Simulation summary

r2SCAN molecular dynamics gives a primary knock-on indium atom in cubic indium(III) phosphide (InP) (space group F-43m) (bonded to 4 P, 144-atom cell at 0 K, kicked along [0.27 -0.77 1], 48° from pointing at a bonded neighbour, on a line that passes 1.0 Å from the In atom 4.0 Å ahead, one trajectory after a recoil of 15.7 eV) a kinetic energy of the primary knock-on atom at 837.73 fs of 0.09 eV.

r2SCAN molecular dynamics predicts that a primary knock-on aluminum atom in cubic aluminum arsenide (AlAs) (space group F-43m) (bonded to 4 As, 144-atom cell at 0 K, kicked along [-1 -0.72 0.65], 11° from pointing at a bonded neighbour, on a line that passes 0.5 Å from the As atom 2.4 Å ahead, one trajectory after a recoil of 22.6 eV) has a kinetic energy of the primary knock-on atom at 405.6 fs of 1.22 eV, a kinetic energy of the primary knock-on atom at 611.2 fs of 0.41 eV and a kinetic energy of the primary knock-on atom at 913.08 fs of 0.18 eV.

r2SCAN molecular dynamics predicts that a primary knock-on phosphorus atom in cubic gallium(III) phosphide (GaP) (space group F-43m) (bonded to 4 Ga, 144-atom cell at 0 K, kicked about 3° off [111], 68° from pointing at a bonded neighbour, on a line that passes 2.0 Å from the Ga atom 4.0 Å ahead, one trajectory after a recoil of 11.9 eV) has a kinetic energy of the primary knock-on atom at 435 fs of 0.17 eV and a kinetic energy of the primary knock-on atom at 651.94 fs of 0.24 eV.

r2SCAN molecular dynamics predicts that a primary knock-on nitrogen atom in disilicon dinitride oxide (Si2N2O) (sinoite structure, axes c < b < a, bonded to 3 Si, 200-atom cell at 0 K, kicked about 3° off [-100], 76° from pointing at a bonded neighbour, on a line that passes 0.2 Å from the N atom 3.9 Å ahead, one trajectory after a recoil of 18.8 eV) has a kinetic energy of the primary knock-on atom at 294.37 fs of 0.17 eV.

r2SCAN molecular dynamics gives a primary knock-on boron atom in cubic boron nitride (BN) (space group F-43m) (bonded to 4 N, 184-atom cell at 0 K, kicked about 3° off [111], 3° from pointing at a bonded neighbour, on a line that passes 0.1 Å from the N atom 1.6 Å ahead, one trajectory after a recoil of 39.1 eV) a kinetic energy of the primary knock-on atom at 23.12 fs of 2.15 eV, a kinetic energy of the primary knock-on atom at 35.03 fs of 0.31 eV, a kinetic energy of the primary knock-on atom at 51.66 fs of 1.65 eV, a kinetic energy of the primary knock-on atom at 78.57 fs of 0.27 eV and a kinetic energy of the primary knock-on atom at 114.45 fs of 0.17 eV.

r2SCAN molecular dynamics gives a primary knock-on aluminum atom in aluminum trifluoride (AlF3) (α-AlF3 structure, bonded to 6 F, 176-atom cell at 0 K, kicked along [0.3 0.7 -1 0.59], 9° from pointing at a bonded neighbour, on a line that passes 0.3 Å from the F atom 1.8 Å ahead, one trajectory after a recoil of 67.5 eV) a kinetic energy of the primary knock-on atom at 36.02 fs of 3.57 eV, a kinetic energy of the primary knock-on atom at 53.93 fs of 0.84 eV, a kinetic energy of the primary knock-on atom at 82.53 fs of 0.08 eV, a kinetic energy of the primary knock-on atom at 120.96 fs of 0.19 eV, a kinetic energy of the primary knock-on atom at 179.78 fs of 0.44 eV and a kinetic energy of the primary knock-on atom at 271.32 fs of 2.61 eV.

r2SCAN molecular dynamics predicts that a primary knock-on oxygen atom in IGZO (InGaZnO4) (layered, Ga/Zn-ordered structure, axes b < a < c, bonded to 2 Ga and 2 Zn, 182-atom cell at 0 K, kicked about 3° off the line of one of its bonds, away from that neighbour, 62° from pointing at a bonded neighbour, 102° from the c axis, on a line that passes 1.0 Å from the O atom 4.2 Å ahead, one trajectory after a recoil of 15.7 eV) (remark: may be off, as a trajectory didn't conserve energy well) has a kinetic energy of the primary knock-on atom at 313.59 fs of 0.04 eV and a kinetic energy of the primary knock-on atom at 467.34 fs of 0.00 eV.